Calculated properties

formula & space group & method & remark & mixing energy relative to YScTa$_2$O$_8$ and YScNb$_2$O$_8$ in the P2 structure [meV/atom] \\
\hline
YScTaNbO$_8$ & P2 & HSE06 & doubtful: it includes the strain energy of another functional's geometry & -3.293 \\